Computed values

| compound | space group | case | functional | lowest optical phonon at the zone centre (negative if imaginary) [cm⁻¹] |
|---|---|---|---|---|
| Sr2SeH2 | I4/mmm | - | HSE06 | 95.52 |
| F (fluorine) | R-3m | at 4.5 gigapascals | BLYP+D3 | 92.72 |